Simulation summary

r2SCAN+rVV10 shifted to the HSE06 gap predicts that C₉H₁₀O₂ in P2₁ has an onset of direct absorption at 1 per μm of 5.10 eV, a calculated onset above band gap of 0.01 eV, an onset of direct absorption at 10 per μm of 5.25 eV, a direct absorption at 589 nm of 0.00 per μm and an efficiency of an ideal solar cell 0.5 μm thick by direct absorption of 0.0 %.
r2SCAN gives Rh₁₂Si₇Y₂ in P3̄ a states at the Fermi level per eV per atom of its element (Y 4d) of 0.27, a states at the Fermi level per eV per atom of its element (Rh 4d) of 0.31 and a states at the Fermi level per eV per atom of its element (Si 3p) of 0.18.
r2SCAN+rVV10 predicts that AgAuIn2Se4 in I-42m has a reflectance (450 nm) of 25 %, a reflectance (550 nm) of 25 %, a reflectance (633 nm) of 27 % and a reflectance (650 nm) of 27 %.
r2SCAN predicts that AgPd₄W in Pmmm has a width of hyperbolic range of 0.00 eV and a mean interband ε2 from 800 to 2500 nm of 40.
r2SCAN predicts that NiScSi₂Ti in C2/m has a field gradient Vzz (Sc) of -1.46 ×10²¹ V/m², a field gradient's asymmetry (Sc) of 0.12, a quadrupole coupling size (Sc) of 7.74 MHz, a highest NQR line (Sc) of 1.66 MHz, a field gradient Vzz (Ti) of 3.34 ×10²¹ V/m² and a field gradient's asymmetry (Ti) of 0.96.
r2SCAN+rVV10 predicts that Cl₆Fr₂Si in Fm3̄m has a field gradient Vzz (Fr) of 0.00 ×10²¹ V/m², a field gradient Vzz (Si) of 0.00 ×10²¹ V/m², a field gradient Vzz (Cl) of 18.9 ×10²¹ V/m², a field gradient's asymmetry (Cl) of 0.00, a quadrupole coupling size (Cl) of 37.4 MHz and a highest NQR line (Cl) of 18.7 MHz.
r2SCAN shifted to the HSE06 gap gives Na₃OPS₃ in Cmc2₁ a refractive index at 589 nm (along a) of 2.00, a refractive index at 589 nm (along b) of 1.98 and a refractive index at 589 nm (along c) of 1.82.
r2SCAN predicts that Sr3N2 in R-3 has a sunlight absorbed by an opaque piece of 75 %, a daylight through a 10 nm film of 57 %, a width of hyperbolic range of 0.00 eV and a mean interband ε2 from 800 to 2500 nm of 2.8.
r2SCAN gives La₅OSi₃ in P6₃/mcm an interband ε2 (3 eV) of 12 and an interband ε2 (5 eV) of 8.7.
r2SCAN predicts that Ba₄C₄F₂MgN₈ in P2₁/c has an electrons per atom (filled shells, F 2p) of 5.8 and a band centre from the valence band top (filled shells, F 2p) of -3.85 eV.
r2SCAN predicts that Al₈LaNi₄ in I4/mmm has a calculated band gap of 0.00 eV.
r2SCAN gives Ag2RuF6 in P42/mnm an electrons per atom (filled shells, Ag 4d) of 9.9, a band centre from the valence band top (filled shells, Ag 4d) of -1.62 eV, an electrons per atom (filled shells, Ru 4d) of 5.6, a band centre from the valence band top (filled shells, Ru 4d) of -4.00 eV, an electrons per atom (filled shells, F 2p) of 5.6 and a band centre from the valence band top (filled shells, F 2p) of -5.21 eV.